DFT results

mBEEF gives Zr2Ge (I4/mcm, tetragonal) a density of states within about 0.2 eV of the Fermi level of 0.460 states/eV per atom.
LDA (VWN) gives HfTe2 (P6_3mc, hexagonal) (P = 4.5 GPa) a density of states within about 0.2 eV of the Fermi level of 0.328 states/eV per atom.
r²SCAN+rVV10 gives YCuAl (C2/m, monoclinic) (in the unit cell of YCuZn) a density of states within about 0.2 eV of the Fermi level of 0.579 states/eV per atom.
r2SCAN predicts that TiPtGe (P63/mmc) (remark: doubtful) has a density of states within about 0.2 eV of the Fermi level of 0.660 states/eV per atom.
WC predicts that Ta2GaC MAX phase has a density of states within about 0.2 eV of the Fermi level of 0.380 states/eV per atom.
r2SCAN gives Sc2ZrTe4 (Cmmm, orthorhombic) a density of states within about 0.2 eV of the Fermi level of 0.639 states/eV per atom.
MS0 gives AuIn (I4_1/amd, tetragonal) a density of states within about 0.2 eV of the Fermi level of 0.391 states/eV per atom and a mean Fermi velocity of 10.64 10⁵ m/s.
BEEF-vdW gives NbPd2 (Cmcm) a density of states within about 0.2 eV of the Fermi level of 0.875 states/eV per atom.
r²SCAN+rVV10 gives L12 TiIr3 (Pm-3m) a density of states within about 0.2 eV of the Fermi level of 0.646 states/eV per atom and a mean Fermi velocity of 4.893 10⁵ m/s.
LDA gives 1T-NbTe2 (P-3m1, trigonal) (uniaxially strained by +2.25% along [11-20]) a density of states within about 0.2 eV of the Fermi level of 0.698 states/eV per atom and a mean Fermi velocity of 4.152 10⁵ m/s.
PBEsol gives TiZrCu2 (P4mm) a density of states within about 0.2 eV of the Fermi level of 0.631 states/eV per atom, a mean Fermi velocity of 4.107 10⁵ m/s, a shear modulus (Hill average) of 58.67 GPa, a Young's modulus (Hill average) of 153.8 GPa, an elastic constant C11 of 183.8 GPa and an elastic constant C12 of 102.3 GPa.
OFR2 predicts that WNi (P4/mmm) (on the lattice of WIr) has a density of states within about 0.2 eV of the Fermi level of 1.051 states/eV per atom, a mean Fermi velocity of 3.565 10⁵ m/s and a largest spin moment on one atom of 0.000 μB.
WC gives Ir2Ni2GeSi (P4mm, tetragonal) a density of states within about 0.2 eV of the Fermi level of 0.861 states/eV per atom.
HSE06 predicts that TaW3C2N2 (P3m1, trigonal) has a density of states within about 0.2 eV of the Fermi level of 0.263 states/eV per atom.
HSE06 gives RbKHgP (P6_3mc, hexagonal) (in the unit cell of RbKNaP) a density of states within about 0.2 eV of the Fermi level of 0.547 states/eV per atom.
PBEsol predicts that Mn2W (C2/m, monoclinic) has a density of states within about 0.2 eV of the Fermi level of 1.106 states/eV per atom, a spin polarisation near the Fermi level of 45.96 %, a shear modulus (Hill average) of 87.41 GPa, a Young's modulus (Hill average) of 235.3 GPa, a largest spin moment on one atom of 1.815 μB and a Poisson's ratio (Hill average) of 0.346.
PBEsol predicts that Mo3Mn (Cmmm, orthorhombic) has a density of states within about 0.2 eV of the Fermi level of 0.777 states/eV per atom, a mean Fermi velocity of 4.687 10⁵ m/s, a spin polarisation near the Fermi level of 23.44 %, a shear modulus (Hill average) of 113.0 GPa, a Young's modulus (Hill average) of 296.3 GPa and a largest spin moment on one atom of 1.754 μB.
r²SCAN+SOC predicts that La2AsTe (R-3m, rhombohedral) ((11-20) in-plane biaxial strain of +1%) has a density of states within about 0.2 eV of the Fermi level of 0.446 states/eV per atom, a mean Fermi velocity of 5.309 10⁵ m/s, an energy relative to the unstrained cell of 2.272 meV/atom and a mean in-plane stress, positive in tension of 1.132 GPa.
HSE06 gives TiMoGe (Pmmn, orthorhombic) a density of states within about 0.2 eV of the Fermi level of 0.413 states/eV per atom.
AM05 gives V2Al (Cmcm, orthorhombic) a density of states within about 0.2 eV of the Fermi level of 0.907 states/eV per atom.
LAK predicts that SrMg2Sn2 (I4/mmm, tetragonal) (uniaxially strained by -1.2% along [110]) has a density of states within about 0.2 eV of the Fermi level of 0.311 states/eV per atom, an energy relative to the unstrained cell of 0.632 meV/atom and a uniaxial stress, positive in tension of -0.535 GPa.
HSE06 gives Ag2Au2SnSb (P4mm, tetragonal) a density of states within about 0.2 eV of the Fermi level of 0.258 states/eV per atom.
HSE12s+SOC predicts that Co4PtAl5 (P4/mmm, tetragonal) has a density of states within about 0.2 eV of the Fermi level of 0.132 states/eV per atom.
HSE12s predicts that A15 Ta3Au has a density of states within about 0.2 eV of the Fermi level of 1.132 states/eV per atom.